Calculated properties

At the r2SCAN level, the monoclinic TaW$_{3}$B$_{4}$ (210) surface (Pm) (remark: on the TaWB2 side of (210), with the saddle 0.19 eV below the gas) shows a ΔE‡_diss from NH$_{3}$(g) (r²SCAN) of 0.00 eV. At the r2SCAN level, Ti3W2C4N (P63mc) shows a D$_{calc}$ of 9.49 g cm⁻³, a signed distance to the hull of all other phases (positive above) of 8 meV atom⁻¹, a cohesive energy per atom of 7.40 eV/atom and a D(E$_{F}$) of 0.31 per eV per atom. According to r2SCAN, tetragonal Li$_{3}$Cu$_{2}$Al$_{5}$S$_{10}$ (I$\bar{4}$2d) has an optical dielectric constant calculated with r2SCAN of 4.77. According to r²SCAN+rVV10, Na3AuGe5 (P-62m) has a magnetic moment of 0.00 μB/atom. According to r²SCAN+rVV10, rhombohedral KY$_{2}$ThSb$_{2}$Te$_{2}$ (R3m) has a magnetic moment of 0.00 μB/atom. According to r2SCAN, LiAsTeO6 (R3) has a ΔE$_{f}$ of -1.36 eV/atom. At the r2SCAN level, monoclinic Ba$_{2}$Pt$_{2}$In (C2/c) shows a bulk modulus B$_{0}$ of 58 GPa. According to r²SCAN+rVV10, against HSE06's band edges, P on S's site in LiMgCdAlS4 (Pc) has a donor level below the CBM of 3.04 eV, an E$_{A}$ − E$_{V}$ of 2.00 eV, an ionization energy of the deepest defect level, measured from the nearer band edge of 2.00 eV, an acceptor-related emission peak energy of 1.34 eV and a classical barrier for nonradiative carrier capture of 0.66 eV. At the HSE06 with spin-orbit coupling level, Ba10CuB5N12 (#12) shows a HSE06 band gap reduction due to spin-orbit coupling of 0.01 eV. At the r2SCAN level, orthorhombic Cr$_{4}$GaB$_{4}$ (Pmmm) shows a modulus of elasticity in shear of 137 GPa and a Young modulus of 330 GPa. According to r²SCAN+rVV10, trigonal Os$_{2}$Si (P$\bar{3}$m1) has a magnetic moment of 0.00 μB/atom. According to r2SCAN, monoclinic RhHfF$_{7}$ (P2$_{1}$/c) has an atomic volume of 12.6 Å3/atom.